We ran DFT (r2SCAN) on the (01-12) surface of GaVO4 (space group P3121) and found that its E_vac − E_VBM is 8.26 eV.
When the (301) surface of AsCl5 (space group P4/nmm) is calculated with r2SCAN+rVV10, the E_vac − E_VBM is 6.88 eV.
When the (102) surface of Al2AsP (space group I-42d) is calculated with DFT (r2SCAN), the E_vac − E_VBM is 5.79 eV.
When a (110)-oriented surface of aluminum monoxycarbide (Al2CO) (space group Pna21, orthorhombic) is calculated with DFT (r2SCAN), the E_vac − E_VBM is 3.70 eV.
We ran DFT (r2SCAN) on a (001)-oriented surface of LiFeCr4S8 (space group P-1, triclinic) and found that its E_vac − E_VBM is 4.54 eV.
We ran DFT (r2SCAN) on a (010)-oriented surface of ordered Ga0.5Al0.5N (space group Pmc21, orthorhombic) and found that its E_vac − E_VBM is 5.99 eV.
When a (001)-oriented surface of ZrSe2S (space group P21/m, monoclinic) is calculated with r2SCAN+rVV10, the E_vac − E_VBM is 5.90 eV.
We ran r2SCAN+rVV10 on a (001)-oriented surface of Bi2S6O21 (space group P-1, triclinic) and found that its E_vac − E_VBM is 9.29 eV.
We ran r2SCAN+rVV10 on a (100)-oriented surface of monoclinic arsenic telluride and found that its E_vac − E_VBM is 4.88 eV.
We ran DFT (r2SCAN) on a (100)-oriented surface of CaMg(PO4)F (space group C2/c, monoclinic) and found that its E_vac − E_VBM is 7.09 eV.
When a (010)-oriented surface of beta-lithium orthovanadate is calculated with DFT (r2SCAN), the E_vac − E_VBM is 6.54 eV.
When a (111)-oriented surface of Cs2CuInCl6 (space group Fm-3m, cubic) is calculated with DFT (r2SCAN), the E_vac − E_VBM is 4.97 eV.